Computed values

We ran rev-vdW-DF2 on a freestanding sheet of TiMoTe₄ (titanium molybdenum telluride) [C2/m] (1 layer thick) and found that its mean nearest-neighbor separation is 2.752 Å, its separation of the outermost nuclei along the surface normal is 3.627 Å, its unit-cell parameter a is 3.594 Å and its b-axis lattice constant is 6.298 Å.
When Ti₂SiGe(0 1 0) surface [P6̄m2] (3.5 Å thin film) is calculated with DFT (PBEsol), the mean nearest-neighbor separation is 2.481 Å, the film thickness t from the outermost nuclear positions is 2.039 Å and the minimum atomic pair distance r_min is 2.470 Å.
We ran DFT (PBEsol) on a (112̄0) slab of cobalt(II) selenide (CoSe) [P6₃/mmc] (7.1 Å thin film) and found that its mean nearest-neighbor separation is 2.302 Å, its film thickness t from the outermost nuclear positions is 7.108 Å and its minimum atomic pair distance r_min is 2.302 Å.
When a sheet of MgSnGe4O6 is calculated with DFT (PBEsol), the mean nearest-neighbor separation is 2.018 Å, the separation of the outermost nuclei along the surface normal is 2.312 Å, the unit-cell parameter a is 5.199 Å, the b-axis lattice constant is 15.53 Å, the avg. distance from Sn to its 4 NNs is 2.234 Å and the avg. distance from Ge to its 4 NNs is 2.075 Å.
When a (0 1 0) slab of ZrMoP₂ (zirconium molybdenum phosphide) [Imm2] (3.4 Å thin film) is calculated with DFT (PBEsol), the mean nearest-neighbor separation is 2.417 Å, the film thickness t from the outermost nuclear positions is 4.821 Å and the minimum atomic pair distance r_min is 2.382 Å.
We ran PBE+D3(BJ) on a freestanding sheet of W₂SSe₃ [P2/m] (2-layer) and found that its mean nearest-neighbor separation is 2.472 Å, its separation of the outermost nuclei along the surface normal is 9.861 Å and its average interlayer distance d is 6.396 Å.
We ran DFT (PBEsol) on the (001) surface of WRuO4 [P-421m] (17.0 Å film) and found that its mean nearest-neighbor separation is 1.898 Å, its film thickness t from the outermost nuclear positions is 16.13 Å and its minimum atomic pair distance r_min is 1.818 Å.
When a (0 1 0) slab of Nb₂VSn intermetallic [Ama2] (3.7 Å thin film) is calculated with DFT (PBE), the mean nearest-neighbor separation is 2.561 Å, the film thickness t from the outermost nuclear positions is 3.786 Å and the minimum atomic pair distance r_min is 2.417 Å.
We ran r2SCAN meta-GGA on a (0 1 0) slab of AlGa₂As₃ (aluminum gallium arsenide) [Cmc2₁] (6.9 Å thin film) and found that its mean nearest-neighbor separation is 2.401 Å, its film thickness t from the outermost nuclear positions is 5.154 Å and its minimum atomic pair distance r_min is 2.357 Å.
When a (112̄0) slab of MgAl₇ intermetallic [R3̄m] (7.2 Å thin film) is calculated with DFT (PBEsol), the mean nearest-neighbor separation is 2.784 Å, the film thickness t from the outermost nuclear positions is 6.335 Å and the minimum atomic pair distance r_min is 2.740 Å.
When a (101̄0) slab of zirconium nitride (ZrN) [P6₃/mmc] (11.1 Å thin film) is calculated with DFT (PBE), the mean nearest-neighbor separation is 2.255 Å, the film thickness t from the outermost nuclear positions is 9.691 Å and the minimum atomic pair distance r_min is 2.208 Å.
When a (1 0 0) slab of LaAuAl₃ intermetallic [I4mm] (6.6 Å thin film) is calculated with DFT (PBE), the mean nearest-neighbor separation is 2.725 Å, the film thickness t from the outermost nuclear positions is 4.665 Å and the minimum atomic pair distance r_min is 2.482 Å.
When a (0 0 1) slab of CaBi₂ intermetallic [Cmcm] (6.8 Å thin film) is calculated with r2SCAN meta-GGA, the mean nearest-neighbor separation is 3.236 Å, the film thickness t from the outermost nuclear positions is 4.758 Å and the minimum atomic pair distance r_min is 3.040 Å.
When the (11-20) surface of NaSbTe2 [R-3m] (6.5 Å film) is calculated with DFT (PBEsol), the mean nearest-neighbor separation is 3.041 Å, the film thickness t from the outermost nuclear positions is 4.563 Å and the minimum atomic pair distance r_min is 2.930 Å.
When rock-salt niobium carbide(0 0 1) surface (17.9 Å thin film) is calculated with DFT (PBE), the mean nearest-neighbor separation is 2.195 Å, the film thickness t from the outermost nuclear positions is 15.77 Å and the minimum atomic pair distance r_min is 2.088 Å.
When the (001) surface of rock-salt BaSe [Fm-3m] (9.8 Å film) is calculated with DFT (PBEsol), the mean nearest-neighbor separation is 3.241 Å, the film thickness t from the outermost nuclear positions is 6.522 Å and the minimum atomic pair distance r_min is 3.221 Å.
When Cd₂HgSTe₂(0 1 0) surface [Imm2] (4.5 Å thin film) is calculated with r2SCAN meta-GGA, the mean nearest-neighbor separation is 2.628 Å, the film thickness t from the outermost nuclear positions is 3.626 Å and the minimum atomic pair distance r_min is 2.461 Å.
We ran DFT (PBEsol) on a (110)-oriented film of CuSn₄ intermetallic (approx. thickness 8 Å, In instead of the outermost Sn) and found that its mean nearest-neighbor separation is 2.670 Å, its separation of the outermost nuclei along the surface normal is 7.525 Å and its nearest-neighbour distance from a substitution site to the rest of the slab is 2.776 Å.
We ran PBE+D3(BJ) on a freestanding sheet of Bi₂BrI₅ [Cm] (1 layer thick) and found that its mean nearest-neighbor separation is 3.022 Å, its separation of the outermost nuclei along the surface normal is 3.700 Å, its unit-cell parameter a is 7.522 Å and its b-axis lattice constant is 12.89 Å.
We ran r2SCAN+D3(BJ) on a freestanding sheet of WMoS₄ (tungsten molybdenum sulfide) [Cm] (1 layer thick) and found that its mean nearest-neighbor separation is 2.402 Å, its separation of the outermost nuclei along the surface normal is 3.121 Å, its unit-cell parameter a is 3.172 Å and its b-axis lattice constant is 10.99 Å.
We ran DFT (PBE) on a (0 0 1) slab of WNi₄ intermetallic [I4/m] (5.3 Å thin film) and found that its mean nearest-neighbor separation is 2.458 Å, its film thickness t from the outermost nuclear positions is 3.471 Å and its minimum atomic pair distance r_min is 2.451 Å.
When a freestanding sheet of In₂TeSe [R3m] (2-layer) is calculated with PBE+D3(BJ), the mean nearest-neighbor separation is 2.747 Å, the separation of the outermost nuclei along the surface normal is 13.99 Å and the average interlayer distance d is 8.519 Å.
When the (100) surface of SrCu2O3 [Cmmm] (3.9 Å film) is calculated with DFT (PBEsol), the mean nearest-neighbor separation is 1.936 Å, the film thickness t from the outermost nuclear positions is 2.270 Å and the minimum atomic pair distance r_min is 1.829 Å.
When the (001) surface of In [Im-3m] (5.7 Å film) is calculated with DFT (PBE), the mean nearest-neighbor separation is 3.284 Å, the film thickness t from the outermost nuclear positions is 3.744 Å and the minimum atomic pair distance r_min is 3.284 Å.
We ran DFT (PBE) on the (110) surface of Ta2NbC3 [I4/mmm] (4.5 Å film) and found that its mean nearest-neighbor separation is 2.149 Å, its film thickness t from the outermost nuclear positions is 2.319 Å and its minimum atomic pair distance r_min is 2.137 Å.
When chalcopyrite zinc tin arsenide(1 1 0) surface (6.2 Å thin film) is calculated with r2SCAN meta-GGA, the mean nearest-neighbor separation is 2.488 Å, the film thickness t from the outermost nuclear positions is 4.636 Å and the minimum atomic pair distance r_min is 2.427 Å.
We ran DFT-LDA on a (001)-oriented film of CaGe (calcium germanide) (approx. thickness 8 Å, Gd instead of the outermost Ca) and found that its mean nearest-neighbor separation is 2.767 Å, its separation of the outermost nuclei along the surface normal is 6.072 Å and its nearest-neighbour distance from a substitution site to the rest of the slab is 2.994 Å.
When a (112̄0) slab of InGa₂Sb₃ (indium gallium antimonide) [P3m1] (6.6 Å thin film) is calculated with DFT (PBEsol), the mean nearest-neighbor separation is 2.677 Å, the film thickness t from the outermost nuclear positions is 5.225 Å and the minimum atomic pair distance r_min is 2.630 Å.
When a (0 0 1) slab of copper (Cu) [Fm3̄m] (3.6 Å thin film) is calculated with DFT (PBEsol), the mean nearest-neighbor separation is 2.468 Å, the film thickness t from the outermost nuclear positions is 1.700 Å and the minimum atomic pair distance r_min is 2.468 Å.
We ran DFT (PBEsol) on a (0 0 1) slab of zinc tin antimonide (ZnSnSb₂) [P4̄m2] (14.1 Å thin film) and found that its mean nearest-neighbor separation is 2.866 Å, its film thickness t from the outermost nuclear positions is 13.43 Å and its minimum atomic pair distance r_min is 2.825 Å.
When orthorhombic nickel monosilicide(0 0 1) surface [Pnma] (5.6 Å thin film) is calculated with DFT (PBE), the mean nearest-neighbor separation is 2.257 Å, the film thickness t from the outermost nuclear positions is 4.212 Å and the minimum atomic pair distance r_min is 2.242 Å.
When a (1 1 1) slab of LuIn₃ intermetallic [Pm3̄m] (7.8 Å thin film) is calculated with DFT (PBEsol), the mean nearest-neighbor separation is 3.142 Å, the film thickness t from the outermost nuclear positions is 5.527 Å and the minimum atomic pair distance r_min is 3.110 Å.